calcium acetylide-III was studied in r2SCAN meta-GGA, where its formation energy equals -0.14 eV per atom. Measurements on CaC2 (C11, I4/mmm) find a formation enthalpy of -59.8 kJ/mol (298 K).

SrLa₂Te₄ [I4̄2d, tetragonal] was studied in r2SCAN meta-GGA, where its volume equals 33.7 Å³ per atom.

Within PBE0, LiSi₂N₃ [Cmc2₁, orthorhombic] is found to have a formation energy of -1.23 eV per atom.

Ni₂BO₄ [Pnma, orthorhombic] (double counting: following, bands: pbesol, kelvin: 600) was studied in PBEsol+DMFT at 600 K, paramagnetic, where its gap of the paramagnet by DMFT equals 0.7 eV, its paramagnet's largest lasting local moment along one axis by DMFT equals 1.85 μB and its largest instantaneous local moment along one axis by DMFT equals 1.90 μB.

Within r2SCAN meta-GGA, PdB3 [P-3] is found to have a volume of 9.3 Å³ per atom.

Within r2SCAN meta-GGA, Y₂SnBi [Cmcm, orthorhombic] is found to have a volume of 29.6 Å³ per atom.

GaAlBN₃ [P2₁, monoclinic] was studied in r2SCAN meta-GGA, where its volume equals 10.0 Å³ per atom.

CeMgScN₃ [Imm2, orthorhombic] was studied in HSE06 hybrid DFT, where its calculated least direct gap equals 1.79 eV.

Sc2Mg3Co3 [R-3m] was studied in r2SCAN meta-GGA (remark: the magnetic order is undecided), where its net magnetic moment equals 0.42 μB per atom.

Within HSE06 hybrid DFT, BaSr₂Tc₃O₉ [I4/mmm, tetragonal] is found to have a formation energy of -2.27 eV per atom.

Within r²SCAN+rVV10, MgAl₂Se₄ [Pm, monoclinic] is found to have a density of 3.71 g/cm³, an energy above competing phases of 60 meV/atom and a cohesive energy of 3.96 eV/atom.

AgUO₄ [Cmmm, orthorhombic] was studied in r2SCAN meta-GGA, where its largest atomic moment equals 0.37 μB, its magnetisation equals 0.00 T and its lead of parallel spins over the best other order equals -40 meV per magnetic atom.

NaTaWN₄ [P1̄, triclinic] was studied in r2SCAN meta-GGA, where its formation energy equals -0.73 eV per atom.

Bi₂SiS₅ [I4/mmm, tetragonal] was studied in r²SCAN+rVV10, where its density equals 5.16 g/cm³, its energy above competing phases equals 277 meV/atom, its cohesive energy equals 3.45 eV/atom and its states at Fermi level equals 0.29 per eV per atom.

The (101) facet of Hf₂Ni₉Ge [P4/mmm, tetragonal] (spin-unpolarized) was studied in r2SCAN meta-GGA, where its surface energy equals 2.52 J/m².

Within r²SCAN+rVV10, As₂Te₂Se [R3̄m, rhombohedral] is found to have a shear modulus of 23 GPa and a Young's modulus of 57 GPa.